LAK on r2SCAN geometries gives an In atom (with a share of the trapped electrons; neighbours O at 2.15, 2.16, 2.27 and 2.43 Å; nearest metal Zn at 2.94 Å; 1.88 Å from the defect) at an O vacancy (charge 0; the missing O was bonded to 1 In and 2 Zn; nearest metals Zn at 1.9 Å, In at 1.9 Å, Zn at 2.3 Å, Ga at 2.8 Å and Ga at 3.0 Å) in non-crystalline InGaZnO4 (remark: such values missed their lab check, which had only other elements; a learned potential made the glass) a nuclear quadrupole interaction constant C_Q(¹¹⁵In) of 181 MHz and a quadrupole asymmetry parameter η of 0.69. harmonic transition-state theory on r2SCAN+rVV10//rev-vdW-DF2 gives the reaction CHCC* → CH* + C2* on Ni(111) (remark: the same calculation in rev-vdW-DF2 missed its lab check on barriers) a log10(kf/s⁻¹) at 200 °C of 0.6, a log10(kf/s⁻¹) at 300 °C of 2.8, a log10(kf/s⁻¹) at 400 °C of 4.3 and a common logarithm of the rate constant of the back reaction in s⁻¹ per site, at 300 °C and unit coverages of 4.3. B3LYP-D4/C-PCM with 12 explicit outer waters predicts that C6H9NO6 in an aqueous medium (singlet, protonated at amine N and carboxyl O ×2; ligand, in any protonation state: nitrilotriacetate) (remark: a structure keeps a stray imaginary mode) has an average number of hydrogen bonds donated to outer-sphere water molecules of 2 and a mean count of accepted hydrogen bonds from outer-sphere water of 4. r²SCAN gives the nitrogen-on-oxygen substitutional defect in amorphous indium-gallium-zinc oxide (In:Ga:Zn molar ratio of 3:1:1) (charge 0, with N bonded to In at 2.12 Å, In at 2.16 Å, In at 2.17 Å) (remark: a learned potential made the glass) a Bader charge on that N atom of -1.11 e. r2SCAN-D4//ωB97X-D3(BJ) gives the gas-phase dissociative electron attachment e⁻ + Re(O)H → ReH + O⁻ (remark: not checked against measurements; includes a large, rough spin-orbit shift; a ground state's spin is unsure) a thermodynamic energy threshold E_thr at 0 K of 5.36 eV. HSE06 on r2SCAN+rVV10 geometries gives Mg-doped polar orthorhombic ZrO2 (Pca2₁) with Mg on 3.12% of cation sites and charge-compensating vacancies on 1.56% of O sites (clamped to the polar phase's (111) plane at +1% biaxial strain, in its own lowest orientation, one quasi-random Zr31MgO63 cell) (remark: not checked against measurements) an energy of the highest filled state with respect to the polar Pca2_1 film's, with the anions as the alignment reference of 0.00 eV and a CBM relative to the polar Pca21 film's CBM, anion-aligned of 0.00 eV. GGA-PBEsol gives hexagonal OsHfSi (P-62m) (remark: not checked against measurements; the lattice has imaginary phonons at 295 K in one or more functionals) a specific Sharvin conductance, (0001) plane of 0.825 ×10¹⁵ S/m², a specific Sharvin conductance, (10-10) plane of 0.271 ×10¹⁵ S/m², a specific Sharvin conductance, (11-20) plane of 0.268 ×10¹⁵ S/m², a specific Sharvin conductance, (10-11) plane of 0.724 ×10¹⁵ S/m² and a direction-averaged specific Sharvin conductance of 0.523 ×10¹⁵ S/m². ωB97X-D3(BJ) predicts that the reactant-side complex (gas-phase protolysis, RuOF4 + N2H4 → RuO(NH2NH)F3 + HF) (singlet) (remark: spin-contaminated) has a relative entropy at 298 K and 1 bar (vs. separated reactants) of -149.7 J/(mol K) and a Hirshfeld group charge Q of the atoms originating from the first reactant of -0.22 e. ωB97M-V/SMD//B3LYP-D4 predicts that the second transition state in the aqueous oxidation of the Ge-Si bond of Ge(SiH3)(OH)2-SiH3 (a cluster model of SiGe) by ClO⁻ (3 further explicit waters, etchant at 1 mol/L, multistep oxidation; at this point: Ge-O forms, Ge-Si breaks and O-Cl breaks) has a Wiberg index of the scissile Ge–Si bond to the leaving group of 0.72, an IAO partial charge of the central Ge of 0.80 e, a leaving-silicon IAO charge of 0.62 e and a WBI(Ge–O, forming) of 0.12. PBE0-D3(BJ)/SMD//B3LYP-D4 predicts that the Si-N cleavage reaction in silicon nitride wet etching by aqueous H2F3⁻ (model cluster Si(NHSiH3)2F-NHSiH3) (3 further explicit waters, etchant at 1 mol/L, associative path) (remark: this method missed its lab check; the change with temperature is unreliable; ωB97M-V's Si-N barriers are far below those from measured etch rates) has a log₁₀(k_TST/s⁻¹) per bond (80 °C, [etchant] = 1 M) of 3.9. r2SCAN+rVV10 predicts that a C atom (bonded to 3 H and C) of intact adsorbed acetic acid on clean GaN(10-10) surface (coverage 1.01 per nm²) (remark: at best metastable, as a reacted form is lower) has a minimum C–H bond length of 1.09 Å, a length of the longest carbon–hydrogen bond of 1.10 Å, a bonded C–C distance of 1.52 Å and a height h above the top non-H atom of the adsorbate-free slab of 2.3 Å. RPBE gives the CsCl-type RuAl(110) / L12 Al3Sc(111) junction (listed from the bottom up, matched at 12:5 surface cells, strained by up to 1.6%, each crystal's close-packed rows turned from the last one's by 19°) (remark: the same calculation in r2SCAN missed its lab check; an idealized interface) a work of adhesion between RuAl (bottom) and Al3Sc (top) of 2.80 J m⁻². ωB97M-V//ωB97X-D3(BJ) gives the gas-phase dissociation BHBr → BH + Br (remark: not checked against measurements) a bond strength (BDE, 0 K) of 3.51 eV. GGA-PBEsol gives tetragonal (P42/nmc) ZrO2:Ca with Ca at a cation-site fraction of 3.12% and compensating V_O at an O-site fraction of 1.56% (clamped to the polar phase's (111) plane at -1% biaxial strain, in its own lowest orientation, one quasi-random Zr31CaO63 cell) (remark: the same calculation in r2SCAN+rVV10 missed its lab check) a ΔE relative to the polar Pca2_1 film of 7.6 meV per formula unit. rev-vdW-DF2//r2SCAN+rVV10 gives the reaction O-H* + Hf(NMe2)4 → O-Hf(NMe2)3* + HNMe2 (first ligand exchange) on Si0.5Ge0.5(100), with OH on each dimer's Si and H on its Ge, on alternate sides of the row (1.22 nm² cell) (remark: r2SCAN+rVV10 missed its lab check on barriers; no saddle was found; one random arrangement of the alloy) a max(Ej − Ei) over all states i and later states j of the reaction path, including the desorbed state of 0.81 eV. PBEsol + Landauer transport gives the (20-21)[1-210] symmetric tilt grain boundary in hcp Re (remark: the same calculation in r2SCAN missed its lab check) an area-normalized resistance of 0.882 fΩ m², a R̄ of 51.0 % and a conductance per area from the Landauer formula of 0.5780 ×10¹⁵ S/m². r2SCAN+rVV10 predicts that bis(ethylcyclopentadienyl)ruthenium adsorbed on a full inhibitor layer of acetic acid (bound by AcOH + OH* → C2H3O2* + H2O; 3.4 per nm²) on a-SiO2 (4.1 OH/nm²) (1.45 nm² cell) (remark: one patch of a glass that a learned potential made; the slab has a lower form) has a nearest-neighbor distance from the molecule's C to inhibitor H of 2.60 Å, a Δz of the precursor's Ru from the undisturbed layer's top heavy atom, positive above it of 0.8 Å and a net molecular charge in the adsorbed state (Bader partitioning) of 0.02 e. r2SCAN+rVV10 predicts that the etch step (*N)2(*NH)Si(OH) + HCl(g) → (*N)2(*NH)SiCl + H2O(g) (HCl replacing OH) on β-Si3N4(0001) with 6.0 NH2 and 6.0 NH per nm² (1.50 nm² cell) (remark: charges from the smooth valence density) has a net atomic charge of the reacting Si in the TS from Bader analysis of 2.94 e, a net atomic charge of the reacting O in the TS from Bader analysis of -1.34 e, a net atomic charge of the reacting Cl in the TS from Bader analysis of -0.74 e and a net atomic charge of the reacting H in the TS from Bader analysis of 0.65 e. r2SCAN-D4//ωB97X-D3(BJ) predicts that the gas-phase ion-pair formation e⁻ + MeNO2 → NO2⁻ + CH3⁺ + e⁻ (parent molecule: nitromethane) (remark: not checked against measurements) has a thermodynamic energy threshold E_thr at 0 K of 10.47 eV. r²SCAN predicts that an O atom (neighbours Zn at 1.93 Å (which has 4 O), Zn at 1.96 Å (4 O), In at 2.12 Å (5 O); 2.46 Å from the defect) at interstitial H (charge -1; as H on metal; nearest metals Zn at 1.6 Å, Zn at 1.7 Å, Zn at 2.7 Å, Zn at 2.8 Å and In at 2.8 Å) in amorphous In-Zn oxide (In:Zn = 1:5) (remark: not checked against measurements; a learned potential made the glass; usually not the lowest form at this charge; without the cell's charged background, about 0.2 eV higher per unit of positive charge; with the core hole its sign may differ) has an initial-state ΔBE(O 1s) vs. the O mean in the defect-free film of -0.34 eV and an initial-state contribution to the O 1s binding energy shift, referenced to the same atom with no defect present of -0.97 eV. scalar-relativistic PBE0 gives an isolated Cu⁰–Ag⁰ atom pair (lowest electronic state found, classical scattering by the repulsive part of the potential, by centre-of-mass energy) (remark: not checked against measurements) a transport cross-section σtr at E = 100 eV of 4.26 Å², a transport cross-section σtr at E = 300 eV of 2.67 Å², a transport cross-section σtr at E = 1000 eV of 1.45 Å² and a transport cross-section σtr at E = 3000 eV of 0.787 Å². LDA on r2SCAN+rVV10 geometries predicts that an unsupported w-AlN(0001) film (P6_3mc, 4 cation layers) (2×2 cell, with 3 × (OH⁻ added on the positive face and H⁺ added on the negative face) per 33 Å² cell) (remark: not checked against measurements; sensitive to the arrangement of H) has a vacuum level on the side the polarization points toward minus that on the opposite side of 1.15 eV. r2SCAN-D4//ωB97X-D3(BJ) predicts that the electron-attachment-induced cleavage of vapor-phase SbOCl into neutral SbO and the atomic chlorine anion (remark: not checked against measurements) has a thermodynamic energy threshold E_thr at 0 K of -0.08 eV. r²SCAN predicts that substitutional ruthenium on the zirconium site in m-zirconium(IV) oxide (net spin 3 μB at charge +1 and 2 μB at charge 0) (remark: from an extrapolated curve; such barriers missed their lab check, and real ones can be far lower) has an Eb,n (classical, CC diagram, q = +1 before capture) of 1.26 eV. r2SCAN+rVV10 with HSE06 band edges gives ruthenium in an interstitial position in cubic AlIn3As4 (P-43m) (an ordered alloy) (remark: a lower state may be missing; such peaks were too low in GaN) a free-to-bound emission peak (radiative electron capture, initial q = +2) of 0.46 eV. r2SCAN-D4//ωB97X-D3(BJ) predicts that electron-impact cracking of GeH2F2 gas to GeHF2⁺ + H + 2e⁻ (remark: not checked against measurements) has a thermodynamic energy threshold E_thr at 0 K of 12.48 eV. r²SCAN predicts that an H-occupied O vacancy in amorphous In-Zn oxide with In:Zn = 1:1 (charge 0, with H bonded to Zn at 1.64 Å, In at 1.91 Å, and 2.90 Å from the nearest O) (remark: a learned potential made the glass) has a Bader charge of H of -0.43 e. r²SCAN predicts that an O atom (neighbours Ga at 1.95 Å (which has 4 O), Ga at 1.95 Å (3 O), Ga at 1.96 Å (5 O); 2.04 Å from the defect) at an O vacancy holding one H (charge -1; as H on metal; the missing O was bonded to 3 Ga; nearest metals Ga at 1.7 Å, Ga at 1.8 Å, Ga at 2.5 Å, Ga at 3.0 Å and Ga at 3.7 Å) in non-crystalline Ga2O3 (remark: not checked against measurements; a learned potential made the glass; metals trap two of the electrons, and in HSE06 such forms are almost never as stable as charge +1; without the cell's charged background, about 0.2 eV higher per unit of positive charge; with the core hole its sign may differ) has an initial-state ΔBE(O 1s) vs. the O mean in the defect-free film of -0.02 eV and an initial-state contribution to the O 1s binding energy shift, referenced to the same atom with no defect present of -0.54 eV. r2SCAN+rVV10 predicts that tetragonal (P42/nmc) HfO2 with Sr on 6.25% of the cation sites and compensating vacancies on 3.12% of the O sites (clamped to the polar phase's (001) plane at 0% biaxial strain, in its own lowest orientation, one quasi-random Hf30Sr2O62 cell) (remark: the tetragonal cell is distorted, and is tetragonal only on average) has an average Bader charge per Sr atom of 1.60 e, an average Bader charge per Hf atom of 2.73 e and an average Bader charge per O atom of -1.37 e. r2SCAN+rVV10 predicts that monoclinic (P21/c) ZrO2 with Y on 12.5% of the cation sites and compensating vacancies on 3.12% of the O sites, with the dopants filling adjacent cation planes in turn, normal to the polar phase's a axis (stress-free, Zr28Y4O62 cell) has an effective number of nearest neighbors of Y of 6.3, a mean interatomic distance from Y to its bonded neighbors of 2.254 Å, an effective number of nearest neighbors of Zr of 6.5, a mean interatomic distance from Zr to its bonded neighbors of 2.137 Å, an effective number of nearest neighbors of O of 3.4 and a mean interatomic distance from O to its bonded neighbors of 2.148 Å. r2SCAN-D4//ωB97X-D3(BJ) gives electron-impact cracking of ZrOBr2 gas to ZrBr2⁺ + O + 2e⁻ (remark: not checked against measurements) a thermodynamic energy threshold E_thr at 0 K of 14.68 eV. DD-r2SCAN predicts that a pair made of substitutional fluorine on the oxygen site and a tin vacancy in rutile tin(IV) oxide (P4_2/mnm) (in its lowest form at each charge) (remark: the supercell may bias an open shell's anisotropy; not checked against measurements) has a lowest principal value of the defect elastic dipole, q = -2, Fermi energy at the valence-band maximum (expansion positive) of 3.2 eV, a P2 (principal elastic dipole components ordered P1 ≤ P2 ≤ P3, positive = expansive), q = -2, EF = E_VBM of 6.7 eV and a P_max(q = -2, EF = E_VBM), largest eigenvalue of the elastic dipole tensor (positive = expansion) of 17.5 eV.